Crystal; Symmetry; Case; measured; Functional; Remark; IP [eV]
perovskite BaS3Zr (001) surface; -; 3.5 Å film; -; DFT-PBEsol; -; 4.7
Ga3In3Se4Te2; Cm; atomically thin sheet, 1 layer; -; PBE+D3(BJ); doubtful; 5.7
barite-type ClKO4 (001) surface; -; 10.9 Å film; -; DFT-PBEsol; -; 7.4
alpha-CsF2H (100) surface; I4/mcm; 9.2 Å film; -; DFT-r2SCAN; -; 7.9
Al3AsP2 (010) surface; Imm2; 17.6 Å film; -; PW91; -; 5.5
scheelite-type MoO4Sr (001) surface; -; 6.1 Å film; -; DFT-PBEsol; -; 7.1
corundum-type Ga2O3 (0001) surface; -; 4.5 Å film; -; rVV10; -; 6.3
TiSi3C4; P3m1; (11-20) surface, 7.8 Å film; -; DFT-HSE06; -; 5.3
InSbTe3; -; sheet; -; rSCAN; doubtful; 5.4
InN3Sc2 (10-10) surface; P-3m1; 11.3 Å film; -; DFT-PBE; -; 3.7
low cristobalite (O2Si); -; (100) face, 10.1 Å film; O2Si (amorphous): ionisation energy = 9.4 eV; DFT-PBE; -; 6.9
AsGa2N (11-20) surface; P3m1; 5.4 Å film; -; r2SCAN+rVV10; -; 5.3
Ti2N2ClBr; Pmm2; sheet, 3 layers; -; DFT-HSE06; doubtful; 6.1
AsKSn (10-10) surface; P6_3mc; 7.1 Å film; -; DFT-PBEsol; -; 3.2
In2SSe; R3m; atomically thin sheet, 4 layers; -; HSE06@PBE; doubtful; 5.7
HfO2; P-3m1; atomically thin sheet, 2 layers; -; PBE+D3(BJ); -; 7.9